Simulation summary

- As3 La1 Mg3 (space group R3m): r²SCAN with spin-orbit coupling r2SCAN+SOC band gap 0.83 eV
- As1 Ca1 Cu1 (space group P63/mmc): r²SCAN with spin-orbit coupling r2SCAN+SOC band gap 0.07 eV
- Nb1 O5 Pb1 Tl3 (space group Cm): r²SCAN with spin-orbit coupling r2SCAN+SOC band gap 1.80 eV
- PI3 (space group P213): r²SCAN with spin-orbit coupling r2SCAN+SOC band gap 2.00 eV